Calculated properties

compound & case & functional & remark & result \\
\hline
the reaction H2* → 2 H* on Rh(111) precovered with 7.9 O per nm² & 1.01 nm² cell & rev-vdW-DF2 & this method missed its lab check on clean surfaces' barriers; the layer rearranges into a higher form than its reference, and a lower one may exist; the search may have missed a lower arrangement of the layer; getting through the layer probably has a higher barrier & reaction barrier measured from the adsorbed reactant 0.23 eV; E$_{a}$ of the reverse step, with the products adsorbed apart as the reference 0.56 eV; E$_{a}$,app (from the gas-phase reactant) 0.16 eV \\
*CH$_{3}$CH$_{2}$CH$_{2}$CH$_{2}$ → *CH$_{3}$CH$_{2}$CH$_{2}$CH + *H over Ru(10$\bar{1}$5) & - & rev-vdW-DF2 & this method missed its lab check & reaction barrier measured from the adsorbed reactant 0.47 eV \\
the reaction NH3* → NH2* + H* on Mo(110) precovered with 2.7 N(CH3)2 per nm² & 1.12 nm² cell & RPBE//rev-vdW-DF2 & - & reaction barrier measured from the adsorbed reactant 0.66 eV; E$_{a}$ of the reverse step, with the products adsorbed apart as the reference 1.65 eV; change in transition-state energy from the clean surface, with both energies relative to the gas 0.07 eV \\